Simulation summary

r2SCAN on r2SCAN+rVV10 geometries run on bare Mo(110), intact adsorbed ZnMe2, coverage 0.89 per nm² (remark: at best metastable, as a reacted form is lower) finished: work function Φ of the adsorbate/substrate system = 4.25 eV
r2SCAN on r2SCAN+rVV10 geometries run on (2×2)-O_fcc/Ir(111) at θ_O = 0.25, reacted SnCl4 (split into ClSn (on Ir) and 3 × Cl (on Ir)), adsorption density 0.98 nm⁻² (remark: other products may be lower) finished: work function Φ of the adsorbate/substrate system = 6.15 eV
r2SCAN on r2SCAN+rVV10 geometries run on bare W(110), adsorbed product of the step W(CO)5* → W(CO)4* + CO* (earlier: W(CO)6 dissociates at its bond to CO), coverage 0.88 per nm² (remark: the product may have lower forms) finished: work function Φ of the adsorbate/substrate system = 5.39 eV
r2SCAN on r2SCAN+rVV10 geometries run on Ru(0001), with a full layer of H in fcc hollows, intact adsorbed AlHMe2, coverage 0.99 per nm² (remark: a bond of the surface opens) finished: work function Φ of the adsorbate/substrate system = 4.97 eV